When TiIrSbO₆ (P4₂nm) (temperature: 300) is calculated with Boltzmann equation in r²SCAN, the average lattice thermal conductivity at room temperature from the Boltzmann transport equation with r2SCAN is 18.06 W/m-K, the lattice thermal conductivity along the least conductive direction at room temperature (BTE, r2SCAN) is 17.32 W/m-K, the highest-to-lowest directional ratio of lattice thermal conductivity κ_l at room temperature obtained by solving the BTE with r2SCAN force constants is 1.06, the r2SCAN BTE mode-averaged phonon linewidth normalized by frequency at room temperature is 0.99 % and the off-diagonal share of the lattice thermal conductivity at room temperature from r2SCAN Boltzmann transport is 2.18 %.